crystal  symmetry  functional  remark  result
Tl(HF)2(AsF6)F2  P21/c  r²SCAN+rVV10  -  NN H–F separation 0.96 Å; NN As–F separation 1.71 Å; NN Tl–F separation 2.11 Å
WMoTeSe3  P-6m2  r²SCAN+rVV10  -  zz component of the W electric-field-gradient tensor in its principal axis system -19.0 ×10²¹ V/m²; asymmetry parameter of the electric field gradient at W 0.00; zz component of the Te electric-field-gradient tensor in its principal axis system -19.4 ×10²¹ V/m²; asymmetry parameter of the electric field gradient at Te 0.00
Sr2IrSi3  Fmmm  DFT (r2SCAN)  -  bulk modulus B0 69 GPa
Mn2Pd3Cu  Pmmm  DFT (r2SCAN)  metallic, and in good metals electrons carry most of the heat  bulk/shear modulus ratio 2.37; longitudinal sound velocity 4.97 km s⁻¹; sound velocity vT (shear mode) 2.58 km s⁻¹; average elastic wave velocity vm 2.89 km s⁻¹; Debye temperature 355 K; minimum lattice thermal conductivity κ_min 0.96 W m-1 K-1
MgMnSbO6  P-31c  r²SCAN+U  -  zz component of the Mg electric-field-gradient tensor in its principal axis system 0.21 ×10²¹ V/m²; asymmetry parameter of the electric field gradient at Mg 0.00; Mg quadrupolar coupling constant CQ (absolute value) 1.02 MHz; position of the highest-frequency peak in the magnesium NQR spectrum 0.307 MHz; zz component of the Mn electric-field-gradient tensor in its principal axis system 1.20 ×10²¹ V/m²; asymmetry parameter of the electric field gradient at Mn 0.00
Fr2LiAl3F12  R-3m  r²SCAN shifted to the HSE06 gap  -  E_onset (direct absorption, α = 1/μm) 9.30 eV; calculated absorption onset energy minus bandgap 0.02 eV; E_onset (direct absorption, α = 10/μm) 10.31 eV; α_direct at λ = 589 nm 0.00 per μm; limiting efficiency of a 0.5-micrometre-thick solar cell based on the direct absorption spectrum 0.0 %
Sr4SnI4  C2/m  r²SCAN+rVV10  -  average QTAIM atomic volume of Sr 21.9 Å3; average QTAIM atomic volume of Sn 60.5 Å3; average QTAIM atomic volume of I 56.6 Å3
LaAg6F12  R-3  DFT (r2SCAN)  -  onset of opposite-spin states below the top of the valence band 0.28 eV; E_CBM(opposite spin) − E_CBM 2.31 eV
Ca2PdSi  P21/m  DFT (r2SCAN)  -  real part of the dielectric function at 633 nm -0.67; imaginary part of the relative permittivity at 633 nm 13
Au5In3  Cmcm  DFT (r2SCAN)  -  NN Au–In separation 2.79 Å
LiTl2MoCl6  R-3m  r²SCAN+U+rVV10  -  zz component of the Li electric-field-gradient tensor in its principal axis system 0.029 ×10²¹ V/m²; asymmetry parameter of the electric field gradient at Li 0.00; Li quadrupolar coupling constant CQ (absolute value) 0.028 MHz; position of the highest-frequency peak in the lithium NQR spectrum 0.014 MHz
HfFePdAl  F-43m  DFT (r2SCAN)  -  maximum local spin magnetic moment μ_spin within a sphere 1.90 Bohr magnetons